compound & symmetry & system & functional & remark & result \\
\hline
Mn$_{2}$RhGa & No. 216 & Ge-for-Ga substitution, site fraction 1/8 & DFT-PBEsol & not the ground state; doubtful & average DOS within approximately ±0.4 eV of the Fermi level 0.658 states/eV per atom; degree of spin polarisation around E$_{F}$ 45.96 %; net spin magnetisation per cell 16.74 Bohr magnetons; maximum spin magnetic moment on a single atom 3.074 Bohr magnetons \\
Sn3Ge3Si & Imm2 & - & r²SCAN+SOC & - & average DOS within approximately ±0.4 eV of the Fermi level 0.059 states/eV per atom \\
L12 NbRu$_{3}$ & - & In-for-Nb substitution, site fraction 1/8 & DFT-r2SCAN & - & average DOS within approximately ±0.4 eV of the Fermi level 1.104 states/eV per atom \\
V$_{2}$Rh$_{9}$Al & No. 123 & neutral Rh antisite on the vanadium site, 48 atoms per supercell & MS0 & - & average DOS within approximately ±0.4 eV of the Fermi level 0.722 states/eV per atom \\
SrAlSi2 & P-3m1 & Sn substituting for Al, 25% Sn & DFT-PBEsol & - & average DOS within approximately ±0.4 eV of the Fermi level 0.310 states/eV per atom \\
ordered NbWS$_{3.5}$Te$_{0.5}$ & No. 156 & Sb-for-Nb substitution (3-fold site), 25% Sb doping & rVV10 & - & average DOS within approximately ±0.4 eV of the Fermi level 0.394 states/eV per atom \\
AgSn$_{2}$Sb & No. 166 & - & BEEF-vdW & - & average DOS within approximately ±0.4 eV of the Fermi level 0.457 states/eV per atom \\
Pb2Sn4ZnHgSe8 & C2/m & - & DFT-HSE06 & - & average DOS within approximately ±0.4 eV of the Fermi level 0.121 states/eV per atom \\
InAl5N4P2 & Cm & Ge substituting for Al (site 3 of 5), 1 in 15 & DFT-HSE06 & - & average DOS within approximately ±0.4 eV of the Fermi level 0.037 states/eV per atom \\
Ti$_{10}$Ga$_{3}$As$_{3}$ & No. 189 & Nb-for-Ti substitution (next to 2 As, 3 Ga and 10 Ti), site fraction 1/20 & DFT-r2SCAN & - & average DOS within approximately ±0.4 eV of the Fermi level 0.708 states/eV per atom \\
TaNbAgS4 & - & neutral Ag-on-Nb antisite in a sheet, 28-atom cell & optB86b-vdW & - & average DOS within approximately ±0.4 eV of the Fermi level 0.453 states/eV per atom \\
MoNi$_{5}$ & No. 65 & Pd-for-Ni substitution (site 3 of 3), site fraction 1/30 & DFT-r2SCAN & - & average DOS within approximately ±0.4 eV of the Fermi level 1.021 states/eV per atom \\
TiSn2PtSe8 & P1 & neutral Se interstitial, 24-atom cell & HSEsol & - & average DOS within approximately ±0.4 eV of the Fermi level 0.151 states/eV per atom \\
Bi$_{3}$Se$_{4}$ & No. 166 & Sn-for-Bi substitution (site 2 of 2), site fraction 1/12 & r²SCAN+SOC & - & average DOS within approximately ±0.4 eV of the Fermi level 0.297 states/eV per atom \\
VPdTe$_{4}$ & - & Fe-for-vanadium substitution in a sheet, site fraction 1/6 & DFT-r2SCAN & - & average DOS within approximately ±0.4 eV of the Fermi level 0.458 states/eV per atom; degree of spin polarisation around E$_{F}$ 12.78 %; maximum spin magnetic moment on a single atom 2.307 Bohr magnetons \\
InGaNAs & P3m1 & Cd substituting for In, 1 in 9 & DFT-PBEsol & - & average DOS within approximately ±0.4 eV of the Fermi level 0.121 states/eV per atom \\
Ta$_{4}$W$_{3}$ & No. 166 & Sc-for-Ta substitution (next to 5 Ta and 3 W), site fraction 1/16 & DFT-r2SCAN & - & average DOS within approximately ±0.4 eV of the Fermi level 0.811 states/eV per atom \\
Ir7Zn & Fm-3m & neutral Ir-on-Zn antisite, 32-atom cell & r²SCAN+SOC & doubtful & average DOS within approximately ±0.4 eV of the Fermi level 0.840 states/eV per atom \\
CrIr2Rh & I-4m2 & neutral Ir vacancy (site 1 of 2), 32-atom cell & DFT-PBEsol & - & average DOS within approximately ±0.4 eV of the Fermi level 1.004 states/eV per atom; degree of spin polarisation around E$_{F}$ 18.67 %; maximum spin magnetic moment on a single atom 1.594 Bohr magnetons \\
VPd2Ag & P4/mmm & Cu substituting for Pd, 1 in 16 & r²SCAN+SOC & - & average DOS within approximately ±0.4 eV of the Fermi level 0.803 states/eV per atom \\
ordered NpAs$_{0.75}$P$_{0.25}$ & No. 229 & - & DFT-r2SCAN & - & average DOS within approximately ±0.4 eV of the Fermi level 0.938 states/eV per atom; degree of spin polarisation around E$_{F}$ 91.09 %; maximum spin magnetic moment on a single atom 3.738 Bohr magnetons \\
Sc$_{2}$CuAuGa$_{2}$ & No. 26 & - & LAK & - & average DOS within approximately ±0.4 eV of the Fermi level 0.439 states/eV per atom \\
TiMnRuSi & No. 216 & neutral Ti antisite on the Mn site, 32 atoms per supercell & DFT-PBEsol & - & average DOS within approximately ±0.4 eV of the Fermi level 0.867 states/eV per atom; degree of spin polarisation around E$_{F}$ -22.51 %; net spin magnetisation per cell 2.454 Bohr magnetons; maximum spin magnetic moment on a single atom 0.394 Bohr magnetons \\
NbRuCu$_{4}$ & No. 216 & Pd-for-Ru substitution, 25% Pd doping & DFT-PBEsol & - & average DOS within approximately ±0.4 eV of the Fermi level 0.515 states/eV per atom \\
6R-TaSe2 & R3m & Zr substituting for Ta (site 1 of 2), 1 in 8 & r²SCAN+rVV10 & doubtful: the cells may differ in a second way, such as a distortion that only some of them made, so their differences needn't come from the stated change & average DOS within approximately ±0.4 eV of the Fermi level 0.460 states/eV per atom \\
L12 TaIr3 & Pm-3m & Bi substituting for Ta, 1 in 8 & optB86b-vdW & - & average DOS within approximately ±0.4 eV of the Fermi level 0.459 states/eV per atom \\
Mn$_{3}$Fe$_{8}$Si$_{5}$ & No. 221 & Ge-for-Si substitution (site 3 of 3), 20% Ge doping & vdW-DF-C09 & - & average DOS within approximately ±0.4 eV of the Fermi level 0.689 states/eV per atom; degree of spin polarisation around E$_{F}$ 76.94 %; net spin magnetisation per cell 9.005 Bohr magnetons; maximum spin magnetic moment on a single atom 2.446 Bohr magnetons \\
Ti$_{4}$CrCN$_{4}$ & No. 160 & - & DFT-r2SCAN & - & average DOS within approximately ±0.4 eV of the Fermi level 0.322 states/eV per atom; degree of spin polarisation around E$_{F}$ -2.56 %; maximum spin magnetic moment on a single atom 2.453 Bohr magnetons \\
D022 vanadium trialuminide & - & - & DFT-PBEsol & - & average DOS within approximately ±0.4 eV of the Fermi level 0.297 states/eV per atom \\
La2Ir2Au & P2/m & - & BLYP & - & average DOS within approximately ±0.4 eV of the Fermi level 0.618 states/eV per atom \\
Zr$_{2}$V$_{2}$MoIr & No. 63 & - & DFT-PBEsol & - & average DOS within approximately ±0.4 eV of the Fermi level 0.884 states/eV per atom; mixing energy relative to Zr$_{2}$V$_{3}$Ir and Zr$_{2}$Mo$_{3}$Ir in the P63/mmc structure -24.17 meV per atom \\
Mg2Sc3MnS8 & R-3m & - & DFT-HSE06 & - & average DOS within approximately ±0.4 eV of the Fermi level 0.131 states/eV per atom; degree of spin polarisation around E$_{F}$ 99.93 %; maximum spin magnetic moment on a single atom 4.169 Bohr magnetons \\